First-principles data

With DFT (PBE), we obtain for HfSn2GeO8 (Pmmm) a hole eff. mass (directional harmonic avg.) of 1.889 m0.